DFT results

TiVO4 in I-4m2, tetragonal, +3.6% biaxial strain in the (001) plane by PW91 -> total magnetic moment per atom 0.2 μB/atom